First-principles data

Calculations on a neutral O vacancy (site 4 of 5) in Sc3IrO7 (C2221) (44-atom cell) with r2SCAN meta-GGA (remark: not the ground state) yield a net spin moment of the cell of 6 μB and a largest spin moment on one atom of 0.860 μB. Calculations on Zn-site Ni (Ni<sub>Zn</sub>) in chalcopyrite zinc germanium phosphide (I-42d) (substituted fraction x = 1/8) with DFT (PBEsol) (remark: doubtful: the moment doesn't fit the electron count, so bands are partly filled on this k-mesh) yield a net spin moment of the cell of 0.579 μB and a largest spin moment on one atom of 0.197 μB. Calculations on Hf-site Bi (Bi<sub>Hf</sub>) (next to 6 Se) in a sheet of Hf<sub>3</sub>Zr<sub>2</sub>S<sub>4</sub>Se<sub>6</sub> (substituted fraction x = 1/6) with HSE06 hybrid DFT (remark: doubtful) yield a net spin moment of the cell of 1 μB and a largest spin moment on one atom of 0.121 μB. Calculations on In-site Nb (Nb<sub>In</sub>) in monoclinic indium disilicate (C2/m) (substituted fraction x = 1/6) with r2SCAN meta-GGA yield a net spin moment of the cell of 1.925 μB and a largest spin moment on one atom of 1.432 μB. With r2SCAN meta-GGA, we obtain for Al-site Zn (Zn<sub>Al</sub>) (site 2 of 2) in rhombohedral Al<sub>2</sub>B<sub>4</sub>N<sub>5</sub>As (R3) (substituted fraction x = 1/8) a net spin moment of the cell of 1 μB and a largest spin moment on one atom of 0.138 μB. Calculations on Bi-site Si (Si<sub>Bi</sub>) in cubic Ce<sub>3</sub>Pt<sub>3</sub>Bi<sub>4</sub> (I-43d) (substituted fraction x = 1/16) with r2SCAN meta-GGA (remark: doubtful: the moment doesn't fit the electron count, so bands are partly filled on this k-mesh) yield a net spin moment of the cell of 2.157 μB and a largest spin moment on one atom of 0.771 μB. With DFT (PBEsol), we obtain for Nb substituting for In in zinc-blende InAs (F-43m) (6.25% Nb) a net spin moment of the cell of 1.926 μB and a largest spin moment on one atom of 1.103 μB. With r2SCAN meta-GGA, we obtain for neutral interstitial Zr (Zr<sub>i</sub>) in tetragonal Zr<sub>2</sub>N<sub>2</sub>O (I4/mmm) (25-site supercell) (remark: doubtful: the moment doesn't fit the electron count, so bands are partly filled on this k-mesh) a net spin moment of the cell of 1.778 μB and a largest spin moment on one atom of 0.526 μB. Calculations on I substituting for S (site 3 of 3) in Hf2PtS6 (P-3m1) (1 in 24) with r2SCAN+rVV10 (remark: doubtful) yield a net spin moment of the cell of 0.128 μB and a largest spin moment on one atom of 0.023 μB. Calculations on Ti-site Bi (Bi<sub>Ti</sub>) in ilmenite nickel titanate (substituted fraction x = 1/8) with DFT-LDA (remark: not the ground state; doubtful: the moment doesn't fit the electron count, so bands are partly filled on this k-mesh) yield a net spin moment of the cell of 15.18 μB and a largest spin moment on one atom of 1.441 μB. With Hartree-Fock, we obtain for Cd-site Ru (Ru<sub>Cd</sub>) in chalcopyrite cadmium tin arsenide (I-42d) (substituted fraction x = 1/8) (remark: doubtful) a net spin moment of the cell of 0.000 μB and a largest spin moment on one atom of 0.000 μB. Calculations on Ge substituting for Ni (site 3 of 3) in Ba6Ni5O15 (R32) (1 in 5) with TASK yield a net spin moment of the cell of 1.988 μB and a largest spin moment on one atom of 1.645 μB. Calculations on O-site F (F<sub>O</sub>) (site 2 of 5) in GSO (gadolinium oxyorthosilicate) (substituted fraction x = 1/20) with HSE06 hybrid DFT (remark: doubtful) yield a net spin moment of the cell of 56.5 μB and a largest spin moment on one atom of 6.898 μB. Calculations on Pb-site Ta (Ta<sub>Pb</sub>) in rock-salt lead selenide (Fm-3m) (substituted fraction x = 1/16) with MS-PBEl (remark: doubtful: the moment doesn't fit the electron count, so bands are partly filled on this k-mesh) yield a net spin moment of the cell of 2.359 μB and a largest spin moment on one atom of 1.240 μB. Calculations on a neutral C-on-N antisite in AgNCO (P21/m) (32-atom cell) with r2SCAN+D3(BJ) yield a net spin moment of the cell of 1 μB and a largest spin moment on one atom of 0.190 μB. With DFT (PBEsol), we obtain for K substituting for La in La2FeIn8 (P4/mmm) (1 in 8) (remark: not the ground state; doubtful) a net spin moment of the cell of 6.423 μB.